Within ωB97X-D3(BJ), the gas-phase reaction MoH2Cp2 + Si(OCH3)(OSiH3)3 → MoH(CH3O)Cp2 + SiH(OSiH3)3 (second reactant: a molecular model of a methoxy group; surface modeled: silica) is found to have a reaction entropy at 298 K and 1 bar of -20.7 J/(mol K) and a zero-point contribution to the reaction enthalpy of 1.4 kJ/mol.